DFT results

low-density a-InGaZnO4 model with ρ = 4.75 g·cm⁻³, Zn atom (bonded to 4 O; 2.31 Å from the defect) at an O vacancy holding one H (charge -1; as H on metal; the missing O was bonded to 1 In and 2 Ga; nearest metals Ga at 1.6 Å, Ga at 1.8 Å, In at 2.3 Å, Zn at 3.2 Å and Zn at 3.2 Å) by DFT (r2SCAN) (remark: such values missed their lab check; a learned potential made the glass; metals trap two of the electrons, and in HSE06 such forms are almost never as stable as charge +1) => zinc-67 quadrupolar coupling C_Q 42.3 MHz, EFG asymmetry parameter η 0.61
hydroxylated (101) surface of α-cristobalite SiO2, 4.9 OH nm⁻², all single silanols, reaction O-H* + HfCp(NMe2)3 → O-Hf(NMe2)3* + CpH (first ligand exchange), 1.63 nm² slab cell by transition-state theory on rev-vdW-DF2//r2SCAN+rVV10 (remark: r2SCAN+rVV10 missed its lab check on barriers; a higher saddle may lie on the way) => log k (base 10, s⁻¹) referenced to the adsorbed state, T = 100 °C 4.0, log k (base 10, s⁻¹) referenced to the adsorbed state, T = 200 °C 5.9, log k (base 10, s⁻¹) referenced to the adsorbed state, T = 300 °C 7.1, log k (base 10, s⁻¹) referenced to the adsorbed state, T = 400 °C 8.0